First-principles data

PBEsol run on Ta4AuSiC2 in No. 187, (11-20)-oriented surface, t_film = 6.3 Å finished: surface energy = 2.8 J/m²
SCAN+rVV10 run on CaPtGe in Imm2, (100) surface, 6.5 Å film (remark: doubtful: it includes the strain energy of another functional's geometry) finished: surface energy = 1.4 J/m²